DFT results

Compound	Space group	Method	Vibrational free energy (50 K) [meV/atom]	Vibrational free energy (100 K) [meV/atom]	Vibrational free energy (200 K) [meV/atom]	Vibrational free energy (298 K) [meV/atom]	Vibrational free energy (600 K) [meV/atom]	Vibrational free energy (1000 K) [meV/atom]
monoclinic NiP2S6	C2	r2SCAN+rVV10	51	49	37	16	-88	-283